First-principles data

## LaCu2O4 [C2/c, monoclinic]
r²SCAN+U+rVV10 results
theoretical density: 6.56 g/cm^3
energy relative to competing phases: -9 meV/atom

## Sr4Al6O13 [I-43m, cubic]
r2SCAN results
theoretical density: 3.21 g/cm^3
energy relative to competing phases: 40 meV/atom
cohesive energy of the solid: 6.12 eV atom⁻¹

## K2TiO3 [Cmcm, orthorhombic]
r²SCAN+rVV10 results
theoretical density: 3.09 g/cm^3
energy relative to competing phases: -61 meV/atom
cohesive energy of the solid: 5.25 eV atom⁻¹
experimental value: density 3.1 g/cm³ (orthorhombic, 298 K)

## KBaAlMoO6 [F-43m, cubic]
r2SCAN results
theoretical density: 5.53 g/cm^3
energy relative to competing phases: 130 meV/atom
cohesive energy of the solid: 5.58 eV atom⁻¹